First-principles data

Within HSE06 on r²SCAN geometries, an O atom (bonded to 1 In, 1 Ga and 2 Zn; 3.04 Å from the defect) at an O vacancy holding two H (charge 0; as two H on metals; the missing O was bonded to 2 In and 1 Zn; nearest metals In at 2.0 Å, In at 2.1 Å, Zn at 2.2 Å, Ga at 2.9 Å and Zn at 3.3 Å) in amorphous InGaZnO4 (cooled at 3 K/ps) (remark: such values missed their lab check; a learned potential made the glass) is found to have a nuclear quadrupole coupling constant C_Q of ¹⁷O of 3.05 MHz.